Q: What does HSE06 give for BaLa2Se3 (#164) (+3.6% shear strain between [11-20] and [0001])?
A: The lowest optical phonon at the zone centre (negative if imaginary) is 65.14 cm⁻¹.